Task: estimate the vdW-DF-cx result for 4H-elemental silver (biaxially strained by +2.4% in the (0001) plane, cell otherwise fixed).
Answer: calculated band gap 0.0 eV
When unstrained Ag (phase not stated) is measured, the band gap is 0 eV (a metal, no gap).

Q: What does HSE06@PBE give for Na2ZnSnO4 in #20?
A: The calculated band gap is 3.4 eV.

Q: What does HSE give for rock salt lead(II) telluride?
A: The calculated band gap is 1.0 eV.
When it is measured, the band gap is 0.3 eV (approximate).

Q: What does r²SCAN give for MgLa2TiO6 in #123?
A: The calculated band gap is 2.4 eV.

Q: What does PBE+D3(BJ) give for 2H-tungsten diselenide in #194?
A: The calculated band gap is 0.9 eV.
As measured, it has a band gap of 1.2 eV (indirect).

Q: What does PBE0@PBE give for Ca3NP in Pm-3m?
A: The calculated band gap is 2.5 eV.

Q: What does r2SCAN+D3(BJ) give for Se5S in #1?
A: The calculated band gap is 1.3 eV.

Q: What does PBE0 give for Sn2Sc2SeTe4 in Cm?
A: The calculated band gap is 1.6 eV.